Calculated properties

SiH2Cl2 adsorbed on Si-terminated tetragonal WSi2(112) precovered with 4.0 N(CH3)2 per nm², in-plane cell area 1.24 nm² | rev-vdW-DF2 | Cl-Si bond length within the adsorbate 2.06 Å | Si-H bond length within the adsorbate 1.48 Å